First-principles data

homogeneous gas-phase protolytic reaction between TaI₅ and HBr producing TaBrI₄ and HI by transition-state theory with Eckart tunneling on ωB97M-V//ωB97X-D3(BJ) (remark: this method missed its lab check on rates) => log10 of the rate constant in cm³ molecule⁻¹ s⁻¹ (100 °C, high-pressure limit) -16.1, log10 of the rate constant in cm³ molecule⁻¹ s⁻¹ (200 °C, high-pressure limit) -15.5, log10 of the rate constant in cm³ molecule⁻¹ s⁻¹ (300 °C, high-pressure limit) -15.1, log10 of the rate constant in cm³ molecule⁻¹ s⁻¹ (400 °C, high-pressure limit) -14.8
Au in Fm-3m, vacancy-mediated antimony diffusion, on Au's site, paired with a vacancy of Au by RPBE on r2SCAN geometries (remark: the same calculation in r2SCAN missed its lab check on differences between solutes) => activation energy of diffusion with equilibrium vacancies 0.64 eV, activation energy of diffusion at a fixed vacancy concentration 0.35 eV